First-principles data

Q: What does r2SCAN+D3(BJ) give for a 2D form of In4Ga2Te3Se3 [#8] (1-layer-thick film) (remark: doubtful)?
A: The ionization potential is 5.49 eV.

Task: estimate the MACE-MPA-0 (machine-learned potential) result for YVN2 [#194].
Answer: elastic tensor component C44 38.80 GPa, Poisson's ratio (Voigt–Reuss–Hill average) 0.316, longitudinal sound velocity v_l (polycrystalline) 6.420 km/s, v_t (polycrystal) 3.332 km/s and elastic Debye temperature θ_D 495.8 K

Q: What does PET-OMat-S (machine-learned potential) give for neutral Va_Ti (site 3 of 4) in ZrTi4NbN6 [#156] (48 atoms per supercell, pure elements as reference) (remark: doubtful: the cells may differ in a second way, such as a distortion that only some of them made, so their differences needn't come from the stated change)?
A: The E_f is 3.19 eV.

Q: What does WC give for BaScTe3 [#12] (remark: doubtful: it includes the strain energy of another functional's geometry)?
A: The formation energy is -1.30 eV/atom.

Task: estimate the rVV10 result for VCoSi [#186].
Answer: mean density of states in a window of roughly ±0.2 eV centred on E_F 0.319 states/eV per atom

Task: estimate the PBEsol result for Mg2Cd4SSe5 [#1].
Answer: atomic volume 26.9 Å³ per atom

Q: What does WC give for a (001) film of Fe3Co4 (about 10 Å thick ({100} on the underlying cubic axes))?
A: The total magnetic moment per atom is 2.13 μB per atom.

Task: estimate the HLE16 result for Al6BAs7 [#160].
Answer: theoretical largest energy gap near the Fermi level 0.593 eV and theoretical gap between the highest occupied and lowest unoccupied levels 0.593 eV

Task: estimate the PBEsol result for BaPd4Ge4 [#87].
Answer: formation energy -0.55 eV/atom

Q: What does PBEsol give for TbAl2Si2 (11-20) [#164] (4.2 Å thick film)?
A: The total magnetic moment per atom is 1.15 μB per atom.

Task: estimate the MACE-MPA-0 (machine-learned potential) result for BaSrZnAl [R3m] (remark: doubtful: it relaxed to a cell whose proportions differ from the given one's by over 8%).
Answer: lowest zone-center optical phonon frequency (negative if imaginary) 68.46 cm-1

Task: estimate the r2SCANh result for Tl_Hg in Mg3HgZn2Te6 [#156] (1 in every 4 substituted) (remark: doubtful).
Answer: theoretical largest energy gap near the Fermi level 0.426 eV, total spin magnetic moment of the cell 0.500 Bohr magnetons and highest spin magnetic moment among all atomic sites 0.093 Bohr magnetons

Q: What does HSE06 give for the (101) surface of HfTi2Si2 [P4/mbm] (7.5 Å film) (remark: doubtful: it includes the strain energy of another functional's geometry)?
A: The specific surface energy is 2.52 J/m2.

Q: What does r2SCAN+SOC give for neutral Pd_i in BaMgPdZn [#160] (32 atoms per supercell)?
A: The mean density of states in a window of roughly ±0.4 eV centred on E_F is 0.508 states/eV per atom.

Q: What does r2SCAN give for Se_In in wurtzite indium arsenide (1 in every 18 substituted) (remark: doubtful: the moment doesn't fit the electron count, so bands are partly filled on this k-mesh)?
A: The total spin magnetic moment of the cell is 0.750 Bohr magnetons and the highest spin magnetic moment among all atomic sites is 0.206 Bohr magnetons.

Q: What does optB86b-vdW give for Ag_Ni in CuAl2-type Ta2Ni (1 in every 8 substituted) (remark: doubtful: it includes the strain energy of another functional's geometry)?
A: The ΔE_sub is 2.32 eV.

Task: estimate the PBEsol result for YPo [Fm-3m].
Answer: mean density of states in a window of roughly ±0.4 eV centred on E_F 0.687 states/eV per atom

Task: estimate the LDA result for Pb substituting for Bi in IrBiSe [P213] (1 in 8).
Answer: theoretical largest energy gap near the Fermi level 0.415 eV and theoretical gap between the highest occupied and lowest unoccupied levels 0.000 eV

Q: What does r2SCAN give for Ti6CoSe2 (10-10) [#189] (5.9 Å thick film)?
A: The specific surface energy is 1.45 J/m2.

Q: What does r2SCAN+D4+SOC give for K2AgAuTe2 (11-20) [#187] (4.7 Å thick film)?
A: The theoretical E_g is 2.09 eV.

Q: What does evGW0@PBEsol give for Ga4TeSeS2 [#6]?
A: The theoretical direct gap E_g,dir is 2.130 eV.

Q: What does MGGAC give for SrRh2As2 (100) [#139] (8.1 Å thick film)?
A: The WF is 3.99 eV.

Q: What does PBEsol give for BaRh2In5 (010) [#71] (11.7 Å thick film)?
A: The WF is 3.66 eV.

Task: estimate the r2SCAN result for HfMn2 (10-10) [#194] (8.4 Å thick film) (remark: doubtful).
Answer: total magnetic moment per atom 1.12 μB per atom

Q: What does HSE06 give for 2H-CuAlO2 [P63/mmc]?
A: The theoretical largest energy gap near the Fermi level is 3.522 eV and the theoretical gap between the highest occupied and lowest unoccupied levels is 3.522 eV.

Task: estimate the Stillinger-Weber (force field) result for HgZnS2 [#160].
Answer: atomic volume 22.3 Å³ per atom

Q: What does HSE06 give for LiNbRhIn [#216] (remark: doubtful)?
A: The electron effective mass m* is 0.33 m₀.

Q: What does HSE06 give for Ti4VGe3 [#15]?
A: The mean density of states in a window of roughly ±0.4 eV centred on E_F is 0.470 states/eV per atom.

Q: What does optB86b-vdW give for neutral Va_As in AgIn3As2Se2 [#115] (32 atoms per supercell, pure elements as reference) (remark: doubtful: it includes the strain energy of another functional's geometry)?
A: The E_f is 2.15 eV.

Q: What does HSE06 give for YPdGe2 [#63]?
A: The mean density of states in a window of roughly ±0.2 eV centred on E_F is 0.258 states/eV per atom.

Task: estimate the PBEsol result for CrMn2C (110) [#63] (7.6 Å thick film) (remark: doubtful).
Answer: total magnetic moment per atom 0.56 μB per atom

Q: What does PET-OMat-S (machine-learned potential) give for Ca3Zn2Si4 [#12] (remark: without LO-TO splitting)?
A: The maximum zone-center phonon frequency (no LO-TO splitting) is 410 cm-1.